{"compound": "B2AsSb", "space_group": "R3m", "system": "neutral As vacancy, 28-atom cell", "method": "revPBE+D3(BJ)", "remark": "doubtful", "net spin magnetisation per cell [μB]": 1, "highest spin moment of any atom [μB]": 0.552}
{"compound": "ordered Sc0.5Al0.5N", "space_group": "Pmmn, no. 59", "system": "(0 1 0) surface plane, film thickness 8.7 Å", "method": "r2SCAN", "computed band gap [eV]": 1.55}
{"compound": "Si2GeO6", "space_group": "C2, no. 5", "system": "substitutional Sb on the Ge site, substituted fraction x = 1/4", "method": "HSE06@PBE", "computed max. energy gap near EF [eV]": 2.322, "computed HOMO-LUMO energy gap ΔEHL [eV]": 1.688, "net spin magnetisation per cell [μB]": 1, "highest spin moment of any atom [μB]": 0.216}
{"compound": "ordered PbS0.5Se0.5", "space_group": "R-3m, no. 166", "system": "(11-20) surface plane, film thickness 4.3 Å", "method": "PBE", "CBM depth below vacuum [eV]": 3.16}